First-principles data

crystal, symmetry, theory, result
NaAg3HfS4, #215, HSE, volume 26 A^3/atom
HfPdCuIn, #216, r²SCAN, bulk modulus 152 GPa